{"formula": "ordered AgCl0.5I0.25Br0.25", "sg": "Aem2", "xc": "GFN1-xTB (tight binding)", "transverse wave speed cT in a polycrystalline solid [km/s]": 1.137, "Debye temperature from elastic constants [K]": 122.9}
{"formula": "SrAgGe3", "sg": "I4mm", "xc": "HSE06", "density of electronic states g(E) within roughly 0.2 eV on either side of the Fermi level [states/eV per atom]": 0.220}
{"formula": "CuMoF6", "sg": "R-3", "xc": "AM05+U", "density of electronic states g(E) within roughly 0.2 eV on either side of the Fermi level [states/eV per atom]": 0.787, "DOS spin polarization near EF [%]": 100, "maximum spin magnetic moment on a single atom [μB]": 1.035}
{"formula": "Pb4HgTe5", "sg": "I4/mmm", "xc": "r2SCAN+rVV10", "density of electronic states g(E) within roughly 0.2 eV on either side of the Fermi level [states/eV per atom]": 0.143}